MnTiZr₆ (space group P6̄m2)
functional: r²SCAN
energy of formation: 0.03 eV per atom

ScInS3 (space group P2/m)
functional: r²SCAN
energy of formation: -1.19 eV per atom

B₂Ru₃Yb (space group P6/mmm)
functional: PBEsol
remark: doubtful: two programs disagree under PBEsol
energy of formation: -0.35 eV per atom

Cu₇Pt₃ (space group Cm)
functional: BEEF-vdW
remark: doubtful: it includes the strain energy of another functional's geometry
energy of formation: -0.04 eV per atom